Computed values

At the r²SCAN+rVV10 level, Cs4CaBr6 (space group R-3c) shows a G of 8 GPa and an E of 21 GPa.
At the DFT (r2SCAN) level, AlB2-type BaGa2 shows a G of 29 GPa and an E of 69 GPa.